Q: What does RPBE give for IrRhCo2 [R-3m]?
A: The DOS within ~0.2 eV of EF is 1.401 states/eV per atom, the average band velocity magnitude at EF is 3.546 10⁵ m/s, the spin polarization ratio near the Fermi energy is -16.83 % and the maximum local spin moment is 1.657 μB.

Q: What does DFT (PBE) give for orthorhombic ScTaGe4 [No. 22] (uniaxial strain ∥ [100]: +1.6%, transverse dimensions constant)?
A: The DOS within ~0.2 eV of EF is 0.358 states/eV per atom, the strain-induced change in total energy is 2.875 meV atom⁻¹ and the uniaxial tensile stress (negative in compression) is 3.364 GPa.

Task: estimate the DFT (r2SCAN) result for rock-salt HgTe [Fm-3m].
Answer: DOS within ~0.2 eV of EF 0.536 states/eV per atom and average band velocity magnitude at EF 8.396 10⁵ m/s

Task: estimate the DFT (PBEsol) result for hexagonal TaSiC2 [No. 186].
Answer: DOS within ~0.2 eV of EF 0.355 states/eV per atom

Task: estimate the DFT (r2SCAN) result for an isolated sheet of Mo4SSeTe6 (biaxially strained in plane by +3%).
Answer: DOS within ~0.2 eV of EF 0.266 states/eV per atom

Task: estimate the MS2 result for AuAl2 [Fm-3m] (on the lattice of AuGa2).
Answer: DOS within ~0.2 eV of EF 0.302 states/eV per atom and average band velocity magnitude at EF 11.17 10⁵ m/s

Q: What does SCAN give for trigonal InBSbAs [No. 156]?
A: The DOS within ~0.2 eV of EF is 0.032 states/eV per atom.

Task: estimate the DFT (PBE) result for monoclinic Pt2Pd2GeSi3 [No. 6] (under uniaxial strain of -1.5% in the [010] direction).
Answer: DOS within ~0.2 eV of EF 0.281 states/eV per atom

Task: estimate the DFT (PBE) result for hexagonal PtPb.
Answer: DOS within ~0.2 eV of EF 0.520 states/eV per atom and average band velocity magnitude at EF 7.503 10⁵ m/s

Q: What does PBE+D3 give for La2AgCuSi2 [P-6m2] (+0.8% uniaxial strain along [0001])?
A: The DOS within ~0.2 eV of EF is 0.647 states/eV per atom, the strain-induced change in total energy is 0.446 meV atom⁻¹ and the uniaxial tensile stress (negative in compression) is 0.579 GPa.

Task: estimate the WC result for orthorhombic RuCoPtNi [No. 47].
Answer: DOS within ~0.2 eV of EF 1.611 states/eV per atom, average band velocity magnitude at EF 2.724 10⁵ m/s, spin polarization ratio near the Fermi energy -10.01 % and maximum local spin moment 1.333 μB

Task: estimate the DFT (r2SCAN) result for trigonal Ru3Pt2 [No. 164].
Answer: DOS within ~0.2 eV of EF 1.323 states/eV per atom

Q: What does DFT (PBE) give for tetragonal La2RuAlO6 [No. 87]?
A: The DOS within ~0.2 eV of EF is 0.440 states/eV per atom, the spin polarization ratio near the Fermi energy is -92.46 % and the maximum local spin moment is 0.556 μB.

Q: What does rSCAN give for cubic Li3Pt [No. 225]?
A: The DOS within ~0.2 eV of EF is 0.292 states/eV per atom and the average band velocity magnitude at EF is 6.837 10⁵ m/s.

Q: What does DFT (r2SCAN) give for trigonal AuNiPdSn [No. 156] (biaxial ε∥ = -3%, (11-20) plane) (remark: doubtful: the k-mesh, or the interpolation on it, may be too coarse)?
A: The DOS within ~0.2 eV of EF is 0.463 states/eV per atom.

Q: What does DFT (PBE) give for LaZn2InAs [P4/nmm]?
A: The DOS within ~0.2 eV of EF is 0.383 states/eV per atom.